First-principles data

Within DFT-r2SCAN, LiAl(SO4)2 (C2/m) is found to have a ν of the most intense IR absorption of 1045 1/cm, a maximum IR mode intensity of 1814 km/mol per formula unit, a summed intensity of all IR-active modes per unit volume of 64.90 km/mol per Å³, a relative contribution of the strongest band to the total infrared intensity of 22 % and a maximum phonon frequency ω_max at the Gamma point (no NAC) of 1327 1/cm.